First-principles data

We ran DFT (PBEsol) on a Si vacancy defect in pentatungsten trisilicide (W5Si3) (I4/mcm, #140) (remark: the same calculation in r2SCAN missed its lab check on diffusion in compounds; a lower path may exist) and found that its in-plane migration energy E_m (⊥ c) is 5.74 eV and its basal-plane diffusion activation energy Q, E_f + E_m, stoichiometric composition at 300 °C is 6.63 eV. When Au migration by the vacancy mechanism in Al3Sc (Pm-3m) (on Al's site, paired with a vacancy of Al) is calculated with RPBE on r²SCAN geometries (remark: not checked against measurements; activation energies built on it missed their lab check), the activation energy for migration in three dimensions is 0.94 eV and the energy of the highest solute–vacancy exchange transition state above the lowest-energy solute–vacancy pair is 0.94 eV. When vacancy-assisted Cu migration in titanium carbide (TiC) (Fm-3m, #225) (on C's site, paired with a vacancy of C) is calculated with optB86b-vdW on r²SCAN geometries (remark: not checked against measurements; activation energies built on it missed their lab check), the activation energy for migration in three dimensions is 2.71 eV and the energy of the highest solute–vacancy exchange transition state above the lowest-energy solute–vacancy pair is 1.23 eV. When vacancy-assisted Hf migration in rhodium (Rh) (Fm-3m, #225) (on Rh's site, paired with a vacancy of Rh) is calculated with PBEsol on r²SCAN geometries (remark: not checked against measurements), the activation energy for migration in three dimensions is 2.00 eV, the energy of the highest solute–vacancy exchange transition state above the lowest-energy solute–vacancy pair is 1.09 eV and the binding energy of the solute–vacancy pair (positive values mean binding) is 0.16 eV.